Computed values

* wurtzite GaN [P63mc], Mn on Ga's site next to Si on Ga's site, charge +1, spin 2, about Cs symmetry, nucleus: Ga with 4 N at 1.94 to 1.98 Å, 3.19 Å from the atom with the most spin: HSE06 (remark: the isotropic part lacks core polarization) isotropic ⁶⁹Ga hyperfine coupling a 12.7 MHz, axial ⁶⁹Ga hyperfine coupling b (A∥ = a + 2b) 0.67 MHz
* β-gallia [C2/m], Be-Al pair (Be(Ga)–Al(Ga)), charge 0, spin 1/2, on the Ga site with 4 O at a mean 1.84 Å and the Ga site with 6 O at a mean 2.00 Å, about C1 symmetry, nucleus: Ga with 6 O at 1.92 to 2.08 Å, 2.08 Å from the atom with the most spin, the higher in isotropic coupling's size of 2 such: PBEsol on HSE06 geometries (remark: the isotropic part lacks core polarization) isotropic ⁶⁹Ga hyperfine coupling a -56.5 MHz, axial ⁶⁹Ga hyperfine coupling b (A∥ = a + 2b) -0.91 MHz
* zinc-blende GaAs [F-43m], interstitial W, charge +3, spin 3/2, about Td symmetry, nucleus: Ga with 4 As at 2.44 to 2.47 Å, 6.23 Å from the atom with the most spin, mean of 12 alike: HSE06 (remark: the isotropic part lacks core polarization) isotropic ⁶⁹Ga hyperfine coupling a 1.46 MHz, axial ⁶⁹Ga hyperfine coupling b (A∥ = a + 2b) 0.14 MHz